near-interfacial V_O defect with one F atom added, a-Al2O3 on a-InGaZnO4, at a depth of 0.7 Å in amorphous InGaZnO4 from interface 2 | HISS (remark: one site in one model; a lower structure may be missing; not checked against measurements) | Eb(F) at EF = EV of a-InGaZnO4 (vs. free F atom, Eb > 0 means bound) 2.78 eV | F binding energy with EF at midgap of a-InGaZnO4 (free-atom reference, positive = bound) 4.55 eV | Eb(F) at EF = EC of a-InGaZnO4 (vs. free F atom, Eb > 0 means bound) 6.33 eV